Pd$_4$Ni, (001)-oriented film, film thickness ~9 Å, {100}-oriented with respect to the parent cubic axes, Pt in place of the outermost Pd
functional: LDA
D(E) averaged from about 0.2 eV below to about 0.2 eV above E$_F$: 1.886 states/eV per atom
DOS spin polarization near E$_F$: -22.42 %
highest spin magnetic moment among all atomic sites: 0.736 Bohr magnetons

Ru3NiAl6 [Amm2]
functional: LDA
D(E) averaged from about 0.2 eV below to about 0.2 eV above E$_F$: 0.373 states/eV per atom